First-principles data

- bare Cu(110), ordered monolayer of the thiol C10H5F17S (R-SH → RS* + ½ H2, R = 1H,1H,2H,2H-perfluorodecyl), 2.79 molecules per nm², 1 per cell: rev-vdW-DF2 (remark: not checked against measurements; without the metal adatoms that real thiolates bind; a thicker slab binds a little more weakly) ΔE<sub>rxn</sub> per molecule (vs uncoated surface + gas, negative if favourable) -2.18 eV, area-normalised energy of reaction between the uncoated substrate and the vapour (negative when exothermic) -6.1 eV/nm²
- gaseous Ir(iPr-amd)(C2H4), name: (N,N'-diisopropylacetamidinato)(ethylene)iridium: G0W0@ωB97X-D3(BJ)//ωB97X-D3(BJ) (remark: not checked against measurements) BE of occupied level 13 (levels counted from the highest, degeneracies grouped) 13.6 eV, BE of occupied level 14 (levels counted from the highest, degeneracies grouped) 14.3 eV, BE of occupied level 15 (levels counted from the highest, degeneracies grouped) 14.6 eV, BE of occupied level 16 (levels counted from the highest, degeneracies grouped) 15.2 eV, BE of occupied level 17 (levels counted from the highest, degeneracies grouped) 15.4 eV, BE of occupied level 18 (levels counted from the highest, degeneracies grouped) 16.3 eV
- pristine (010) facet of β-phase Ga<sub>2</sub>O<sub>3</sub>, Ta atom (in Cl4Ta; bonded to 4 Cl, and to 2 O of the surface) of reacted TaCl5 (split into Cl4Ta (on Ga and O) and Cl (on Ga)), coverage 0.73 × 10¹⁴ cm⁻²: r2SCAN ΔSCF on r2SCAN+rVV10 geometries (remark: not checked against measurements; the surface is metastable, as it has a lower form; other products may be lower; less sure, as electrons probably drifted into a level that the hole pulls down; less sure for a transition metal in a compound) ΔE<sub>B</sub>(Ta 4f7/2) relative to Ta bound to 5 Cl in TaCl<sub>5</sub>(g) -1.38 eV, final-state component ΔE<sub>final</sub> of the Ta 4f7/2 shift from Ta bonded to 5 Cl in TaCl<sub>5</sub> gas -1.10 eV
- vitreous Al<sub>2</sub>SiO<sub>5</sub>, reaction Al-O + H2 → Al-H + H-O of one molecule with one Al-O bond, in the absence of the molecule, at one typical unreacted 1.76 Å bond, where the Al to be attacked has 4 O ligands and the leaving O binds 3 Al at 114° and 128° to that bond: r2SCAN+rVV10 (remark: a learned potential made the glass) QTAIM charge of the attacked Al center 2.49 e, q<sub>Bader</sub>(leaving O) -1.66 e